First-principles data

formula & symmetry & theory & remark & surface band gap as a percentage of the bulk gap at the semi-local level [%] \\
\hline
ordered In0.5Ga0.5N & I-42d, No. 122 & derived from a search for surface states (r²SCAN) & may differ on a face or cut of like energy & 87 \\
MgCd2Se2S & Cmc2_1, No. 36 & derived from a search for surface states (r²SCAN+rVV10) & may differ on a face or cut of like energy & 100 \\
barium zinc oxide & P3_121, No. 152 & derived from a search for surface states (r²SCAN) & may differ on a face or cut of like energy & 81 \\
magnesium monoxide & Pm-3m, No. 221 & derived from a search for surface states (r²SCAN) & a learned potential puts a cut that couldn't be used 0.75 J/m² lower; the crystal distorts in a learned potential & 55 \\
CdAl4Sb4S & R3m, No. 160 & derived from a search for surface states (r²SCAN) & may differ on a face or cut of like energy & 100 \\
ordered CdGe0.5Si0.5P2 & I-4, No. 82 & derived from a search for surface states (r²SCAN) & may differ on a face or cut of like energy & 67 \\
SrCd2P2 & P-3m1 & derived from a search for surface states (r²SCAN+rVV10) & may differ on a face or cut of like energy & 100 \\
AgCd2GaS4 & Pmn21 & derived from a search for surface states (r²SCAN) & may differ on a face or cut of like energy & 96 \\